FeTaO4 (F222); vdW-DF-cx; magnetization M 0.00 μ_B/atom